First-principles data

r2SCAN gives rhombohedral Ti4C3O in R-3m, no. 166 a resistivity at 300 K of a square wire 8 nm wide in r2SCAN of 45.7 μΩ cm.